compound, case, theory, remark, "log10 of the equilibrium monomer fraction at 100 °C, per formula unit", "log10 of the equilibrium monomer fraction at 200 °C, per formula unit", "log10 of the equilibrium monomer fraction at 300 °C, per formula unit", "log10 of the equilibrium monomer fraction at 400 °C, per formula unit"
gaseous ZrI4, 10 Pa in 100 Pa of N2, PBE0-D3(BJ), not checked against measurements, 0.0, 0.0, 0.0, 0.0
gaseous CoCl2, 10 Pa in 100 Pa of N2, PBE0-D3(BJ), not checked against measurements; a ground state's spin is unsure, -3.4, -1.5, -0.3, 0.0
gaseous Al(CH3CH2CH2CH2)(CH3)2, 10 Pa in 100 Pa of N2, ωB97M-V//PBE0-D3(BJ), not checked against measurements, 0.0, 0.0, 0.0, 0.0
gaseous MoF5, 10 Pa in 100 Pa of N2, ωB97M-V//PBE0-D3(BJ), not checked against measurements; a ground state's spin is unsure; spin-contaminated, -2.3, 0.0, 0.0, 0.0
gaseous MoCl4, 10 Pa in 100 Pa of N2, ωB97M(2)//PBE0-D3(BJ), not checked against measurements; a ground state's spin is unsure, 0.0, 0.0, 0.0, 0.0
gaseous MoO2Cl2, 10 Pa in 100 Pa of N2, PBE0-D3(BJ), not checked against measurements, 0.0, 0.0, 0.0, 0.0
gaseous HfI4, 10 Pa in 100 Pa of N2, ωB97M(2)//PBE0-D3(BJ), not checked against measurements, 0.0, 0.0, 0.0, 0.0
gaseous MoO2I2, 10 Pa in 100 Pa of N2, PBE0-D3(BJ), not checked against measurements, 0.0, 0.0, 0.0, 0.0
gaseous RhCl(PF3)2, 10 Pa in 100 Pa of N2, PBE0-D3(BJ), not checked against measurements, -8.8, -5.5, -3.3, -1.7
gaseous MoI4, 10 Pa in 100 Pa of N2, PBE0-D3(BJ), not checked against measurements; a ground state's spin is unsure, 0.0, 0.0, 0.0, 0.0
gaseous AlH(CH3)2, 10 Pa in 100 Pa of N2, r²SCAN-D4//PBE0-D3(BJ), not checked against measurements, -4.1, -1.8, -0.4, 0.0
gaseous WO2Cl2, 10 Pa in 100 Pa of N2, CCSD(T)//PBE0-D3(BJ), not checked against measurements, 0.0, 0.0, 0.0, 0.0
gaseous NbF5, 10 Pa in 100 Pa of N2, r²SCAN-D4//PBE0-D3(BJ), not checked against measurements, -0.1, 0.0, 0.0, 0.0